Calculated properties

Sr<sub>2</sub>SnSi (space group Amm2) / r²SCAN / shear modulus: 28.2 GPa / Young's modulus: 68.9 GPa / Poisson ratio: 0.22 / density: 4.26 g/cm³ / hydrostatic bulk modulus: 40.9 GPa / universal anisotropy index: 0.17
Li<sub>2</sub>PbTa<sub>2</sub>O<sub>7</sub> (space group I4/mmm) / r²SCAN / shear modulus: 82.0 GPa / Young's modulus: 200 GPa / Poisson ratio: 0.22 / density: 8.09 g/cm³ / hydrostatic bulk modulus: 95.2 GPa / universal anisotropy index: 1.5
Cd<sub>2</sub>Sn<sub>2</sub>SbP<sub>3</sub> (space group C2) / r2SCAN+rVV10 / shear modulus: 27.5 GPa / Young's modulus: 71.5 GPa / Poisson ratio: 0.30 / density: 5.16 g/cm³ / hydrostatic bulk modulus: 60.1 GPa / universal anisotropy index: 0.71
ZnSnSi<sub>2</sub>O<sub>6</sub> (space group C2/c) / r²SCAN / shear modulus: 44.1 GPa / Young's modulus: 112 GPa / Poisson ratio: 0.27 / density: 4.20 g/cm³ / hydrostatic bulk modulus: 66.9 GPa / universal anisotropy index: 2.0
C<sub>6</sub>H<sub>11</sub>Cd<sub>2</sub>Cl<sub>5</sub>N<sub>2</sub>O<sub>3</sub> (space group P-1) / r2SCAN+rVV10 / shear modulus: 7.6 GPa / Young's modulus: 20.0 GPa / Poisson ratio: 0.31 / density: 2.54 g/cm³ / hydrostatic bulk modulus: 16.9 GPa / universal anisotropy index: 1.3
C20H8F12N2O8Ru2 (space group P-1) / r2SCAN+rVV10 / shear modulus: 5.9 GPa / Young's modulus: 15.6 GPa / Poisson ratio: 0.31 / density: 2.31 g/cm³ / hydrostatic bulk modulus: 12.8 GPa / universal anisotropy index: 5.1
NaAu(IO<sub>3</sub>)<sub>4</sub> (space group P1) / r²SCAN / shear modulus: 15.0 GPa / Young's modulus: 36.8 GPa / Poisson ratio: 0.23 / density: 5.40 g/cm³ / hydrostatic bulk modulus: 20.9 GPa / universal anisotropy index: 1.4
Nb2B3 (space group Cmcm) / r²SCAN / shear modulus: 220 GPa / Young's modulus: 527 GPa / Poisson ratio: 0.20 / density: 7.19 g/cm³ / hydrostatic bulk modulus: 288 GPa / universal anisotropy index: 0.10
IrSbAs (space group P21/c) / r²SCAN / shear modulus: 97.6 GPa / Young's modulus: 241 GPa / Poisson ratio: 0.23 / density: 10.8 g/cm³ / hydrostatic bulk modulus: 149 GPa / universal anisotropy index: 0.42 [experiment: density 11.04 g/cm³ (arsenopyrite, 298 K)]
C26H29HgNO3 (space group P1) / r2SCAN+rVV10 / shear modulus: 5.4 GPa / Young's modulus: 14.0 GPa / Poisson ratio: 0.29 / density: 1.88 g/cm³ / hydrostatic bulk modulus: 10.6 GPa / universal anisotropy index: 3.6
Li<sub>6</sub>Ho(BO<sub>3</sub>)<sub>3</sub> (space group P2<sub>1</sub>/c) / r²SCAN / shear modulus: 44.5 GPa / Young's modulus: 114 GPa / Poisson ratio: 0.28 / density: 3.43 g/cm³ / hydrostatic bulk modulus: 85.5 GPa / universal anisotropy index: 0.34
orthorhombic CsAlH<sub>4</sub> / r²SCAN / shear modulus: 4.6 GPa / Young's modulus: 12.0 GPa / Poisson ratio: 0.30 / density: 2.30 g/cm³ / hydrostatic bulk modulus: 9.8 GPa / universal anisotropy index: 1.6
V<sub>6</sub>Mo<sub>5</sub>Fe (space group Immm) / r²SCAN / shear modulus: 81.9 GPa / Young's modulus: 218 GPa / Poisson ratio: 0.33 / density: 8.33 g/cm³ / hydrostatic bulk modulus: 215 GPa / universal anisotropy index: 0.76
Ca3Ni2 (space group Cmmm) / r²SCAN / shear modulus: 20.1 GPa / Young's modulus: 50.2 GPa / Poisson ratio: 0.25 / density: 3.09 g/cm³ / hydrostatic bulk modulus: 33.0 GPa / universal anisotropy index: 0.68
kingstonite (Rh<sub>3</sub>S<sub>4</sub>) (space group C2/m) / r²SCAN / shear modulus: 80.6 GPa / Young's modulus: 207 GPa / Poisson ratio: 0.28 / density: 6.48 g/cm³ / hydrostatic bulk modulus: 159 GPa / universal anisotropy index: 0.18
NbRhPtCu (space group I-4m2) / r²SCAN / shear modulus: 94.9 GPa / Young's modulus: 252 GPa / Poisson ratio: 0.33 / density: 13 g/cm³ / hydrostatic bulk modulus: 243 GPa / universal anisotropy index: 0.87